Simulation summary

At the PET-OMat-S (machine-learned potential) level, a neutral native Co interstitial in Ga4CoRuSc3 (P3) (27 atoms per supercell, pure elements as reference) shows a formation energy of 1.5 eV.
According to rVV10, a neutral missing Mo atom (next to 6 S) in V2Mo2S5Te3 (P3m1) (36 atoms per supercell, pure elements as reference) has a formation energy of 4.8 eV.
According to DFT-PBEsol, a neutral missing Si atom (11-fold site) in Fe2Si3 (P-3m1) (supercell size: 30 atoms, chemical potential limit: Si-rich) has a formation energy of 3.0 eV.
At the DFT-PBEsol level, a neutral V vacancy (site 4 of 8) in V2IrCoSi2 (Pm) (48-atom cell, from the pure elements) shows a formation energy of 2.9 eV.
According to PET-OMat-S+D3(BJ) (machine-learned potential), a neutral S-on-Pd antisite defect in PdU2S4 (Fdd2) (28 atoms per supercell, pure elements as reference) has a formation energy of 0.2 eV.
At the r2SCAN+D3(BJ)-ATM+SOC level, a neutral C vacancy (site 3 of 5) in TaNbC2 (P-1) (32-atom cell, from the pure elements) (remark: doubtful: it includes the strain energy of another functional's geometry) shows a formation energy of 0.8 eV.
According to DFT-r2SCAN, a neutral native As interstitial in Ga3BN2As2 (Cm) (32 atoms per supercell, pure elements as reference) has a formation energy of 3.3 eV.
According to DFT-PBEsol, a neutral Pt-on-vanadium antisite defect in Pt3Fe3V2 (Pmmm) (32 atoms per supercell, pure elements as reference) (remark: doubtful) has a formation energy of 1.2 eV.
At the DFT-r2SCAN level, a neutral In-on-Bi antisite defect in Bi2SnIn9 (P4/mmm) (24 atoms per supercell, pure elements as reference) (remark: doubtful: the cells may differ in a second way, such as a distortion that only some of them made, so their differences needn't come from the stated change) shows a formation energy of -0.3 eV.
At the DFT-HSE06 level, the neutral O interstitial in ThP2S6 (P4_2/m) (36 atoms per supercell, pure elements as reference) shows a formation energy of -2.2 eV.
At the DFT-HSE06 level, a neutral Pd-on-Cu antisite (site 2 of 2) in YPd6Cu6 (C2/m) (26-atom cell, from the pure elements) (remark: doubtful: it includes the strain energy of another functional's geometry) shows a formation energy of 0.1 eV.
At the DFT-PBEsol level, a neutral Sc-on-Sn antisite defect in SnPtRuSc (I-4m2) (32 atoms per supercell, pure elements as reference) shows a formation energy of -0.6 eV.
At the MACE-MPA-0 (machine-learned potential) level, the neutral H interstitial in Pd2YLa (P4/mmm) (32 atoms per supercell, pure elements as reference) shows a formation energy of -0.4 eV.
According to AM05, a neutral missing Ir atom in Ir2Ba (P4_332) (supercell size: 24 atoms, chemical potential limit: Ir-rich) (remark: doubtful: it includes the strain energy of another functional's geometry) has a formation energy of 3.0 eV.
According to DFT-PBEsol, a neutral Ag-on-Li antisite defect in AgIr2LiO6 (R3) (40 atoms per supercell, pure elements as reference) has a formation energy of 3.9 eV.
According to MACE-MPA-0 (machine-learned potential), a neutral native O interstitial in Zn2CdRb2O4 (C2/m) (36 atoms per supercell, pure elements as reference) has a formation energy of 0.3 eV.
At the HSE06+D3(BJ) level, a neutral missing S atom (site 6 of 8) in MoW2TaS8 (P1) (24 atoms per supercell, pure elements as reference) (remark: doubtful: it includes the strain energy of another functional's geometry) shows a formation energy of 3.5 eV.
At the mBEEF level, a neutral native Se interstitial in TiHf4S4Se6 (P3m1) (45 atoms per supercell, pure elements as reference) (remark: doubtful: it includes the strain energy of another functional's geometry) shows a formation energy of 2.2 eV.
At the vdW-DF2 level, a neutral native In interstitial in Ga2In2PSb3 (R-3m) (32 atoms per supercell, pure elements as reference) (remark: doubtful: it includes the strain energy of another functional's geometry) shows a formation energy of 2.8 eV.
At the AM05 level, a neutral Hg-on-Zn antisite defect (next to 4 Te) in ZnHgSeTe (P3m1) (32 atoms per supercell, pure elements as reference) (remark: doubtful: it includes the strain energy of another functional's geometry) shows a formation energy of 0.5 eV.
According to r2SCAN+rVV10, the neutral He interstitial in AgAu (P-3m1) (supercell size: 36 atoms, chemical potential limit: Au-rich) (remark: doubtful: it includes the strain energy of another functional's geometry) has a formation energy of 2.9 eV.
At the AM05 level, a neutral missing Ce atom in NiCeSb2 (P4/nmm) (32 atoms per supercell, pure elements as reference) (remark: doubtful: it includes the strain energy of another functional's geometry) shows a formation energy of 3.9 eV.
According to DFT-HSE06, a neutral As vacancy (site 1 of 4) in Ga4BAs4Sb (R3m) (40-atom cell, from the pure elements) (remark: doubtful: it includes the strain energy of another functional's geometry) has a formation energy of 1.7 eV.
According to DFT-PBEsol, a neutral Pu vacancy in PuAl3 (Pm-3m) (32-atom cell, Pu-rich) (remark: not the ground state) has a formation energy of 2.7 eV.
At the PET-OMat-S (machine-learned potential) level, a neutral Pt-on-Sc antisite in ScRhPt2 (P4/mmm) (32-atom cell, from the pure elements) shows a formation energy of 3.8 eV.
According to r2SCAN+SOC, a neutral missing In atom in InNbMg2 (P4/mmm) (32 atoms per supercell, pure elements as reference) has a formation energy of 2.9 eV.
According to PET-OMat-S (machine-learned potential), a neutral missing Ge atom (site 2 of 2) in ordered Sn0.125Ge0.25Si0.625 (Pmm2) (32 atoms per supercell, pure elements as reference) has a formation energy of 2.7 eV.
According to SevenNet-l3i5 (machine-learned potential), a neutral native F interstitial in GaCdInF6 (P312) (27 atoms per supercell, pure elements as reference) (remark: doubtful) has a formation energy of -2.7 eV.
At the MACE-MPA-0 (machine-learned potential) level, a neutral missing Te atom in TiTe2 (R-3m) (supercell size: 36 atoms, chemical potential limit: Ti-rich) (remark: doubtful: it includes the strain energy of another functional's geometry) shows a formation energy of 0.6 eV.
At the PET-OMat-S+D3(BJ) (machine-learned potential) level, a neutral S vacancy (site 2 of 5) in CdZn5S5Se (Cm) (36-atom cell, from the pure elements) shows a formation energy of 3.6 eV.
At the r2SCAN+D3(BJ) level, a neutral missing Se atom (site 2 of 9) in ordered PtSe1.8Te0.2 (P3m1) (60 atoms per supercell, pure elements as reference) shows a formation energy of 2.1 eV.
According to DFT-r2SCAN, a neutral Ni-on-Ce antisite in CeNiZn (P-62m) (27-atom cell, from the pure elements) has a formation energy of 2.3 eV.